Task: estimate the DFT (r2SCAN) result for a Ga atom (bonded to 4 O; 2.90 Å from the defect) at an O vacancy holding one H (charge -1; as H on metal; the missing O was bonded to 2 Ga and 1 Zn; nearest metals Ga at 1.9 Å, Zn at 2.5 Å, Ga at 2.9 Å, Ga at 3.1 Å and In at 3.6 Å) in amorphous InGaZnO4 (remark: not checked against measurements; a learned potential made the glass; metals trap two of the electrons, and in HSE06 such forms are almost never as stable as charge +1; includes a lasting rearrangement of the glass; without the cell's charged background, about 0.2 eV higher per unit of positive charge; with the core hole its sign may differ).
Answer: initial-state gallium 1s core-electron binding energy minus its mean value in the film without defects 0.17 eV and defect-induced initial-state shift in the Ga 1s binding energy of the same atom 0.16 eV